Simulation summary

| crystal | space group | case | functional | remark | result |
|---|---|---|---|---|---|
| PtPd₈ | I4/mmm, tetragonal | - | PET-OMAD-S (machine-learned potential) | - | E_form -0.01 eV per atom |
| Ti₆SnSb₂ | - | (101̄0) thin film, with a thickness of about 12 Å, orientation given in the ordered crystal's own axes | LDA | - | density of electronic states g(E) within roughly 0.2 eV on either side of the Fermi level 1.254 states/eV per atom |
| CaTiO₃ | Imma, orthorhombic | As_O defect (4-fold site), on 1 of 24 sublattice sites | HSE | - | cell parameter a 5.537 Å; b-axis lattice constant 7.693 Å; c 5.518 Å; average nearest-neighbor distance at the 2-coordinate dopant site 2.352 Å; lattice volume change on a per-atom basis 5.640 % |
| Pb₃Zr₂SnO₉ | Cm, monoclinic | - | AM05 | doubtful | hole eff. mass (directional harmonic avg.) 1.021 m_0 |
| CaMgYZn | F4̄3m, cubic | (110) surface plane, slab thickness = 7.8 Å | AM05 | - | density of electronic states g(E) within roughly 0.2 eV on either side of the Fermi level 1.099 states/eV per atom |
| Sn₃Ge₃Si | Cm, monoclinic | Ge_Si (q = 0) defect (site 1 of 2), relative to the pure elements, supercell of 42 atoms | GGA-PBEsol | - | formation enthalpy -0.20 eV |
| RbK₂OsO₄ | I4̄m2, tetragonal | (100) surface plane, slab thickness = 15.8 Å | HSE | doubtful: it includes the strain energy of another functional's geometry | surface energy γ 0.21 J/m^2 |
| ScHfAg | - | (001) thin film, thickness ≈ 12 Å, indexed as {001} in the underlying tetragonal cell, Y substituted for the outermost Sc | LDA | - | vacuum work function 3.06 eV |